Computed values

single Cu adatom at an A-type step on Cu(111) with Bi in every other edge site by transition-state theory on r2SCAN+rVV10 (remark: this method missed its lab check on barriers; the adatom is metastable, as it's lower once it enters or rearranges the surface; the added element's arrangement is assumed) => Γ_hop per path for step descent at 25 °C 0.00061 s⁻¹, Γ_hop per path for step descent at 100 °C 0.90 s⁻¹, Γ_hop per path for step descent at 250 °C 3700 s⁻¹, Γ_hop per path for step descent at 400 °C 370000 s⁻¹
single ruthenium adatom at the Ti-substituted A step (square microfacet) of Ru(0001), Ti in every third edge site by transition-state theory on PBEsol (remark: the same calculation in r2SCAN+rVV10 missed its lab check on barriers; the adatom is metastable, as it's lower once it enters or rearranges the surface; the added element's arrangement is assumed) => Γ_hop per path for step descent at 25 °C 1.3e-08 s⁻¹, Γ_hop per path for step descent at 100 °C 0.00017 s⁻¹, Γ_hop per path for step descent at 250 °C 8.0 s⁻¹, Γ_hop per path for step descent at 400 °C 3100 s⁻¹